Calculated properties

We ran DFT (r2SCAN) on lanthanum chromium boride (LaCrB4) (space group Cmmm, No. 65) and found that its D$_{calc}$ is 5.911 g/cm^3, its mean nearest-neighbour distance is 1.989 angstrom, its lattice constant a is 7.739 angstrom, its b-axis lattice constant is 9.501 angstrom, its c-axis length is 3.578 angstrom and its average nearest-neighbor distance at the 14-coordinate La site is 2.842 angstrom.
We ran hybrid DFT (HSE06) on GaCuAu$_{4}$ (space group Cmmm, #65) (remark: doubtful: it relaxed to a cell whose proportions differ from the given one's by over 8%) and found that its calculated E$_{gap}$ is 0.00 eV.
When PdSBr (space group C2/m, #12) (+3% (001) biaxial strain) is calculated with evGW@r²SCAN, the calculated E$_{gap}$ is 1.92 eV.
We ran r²SCAN+D3(BJ) on Sn$_{2}$CuO$_{3}$ (space group P4mm, #99) and found that its V/N is 15.9 Å³ per atom.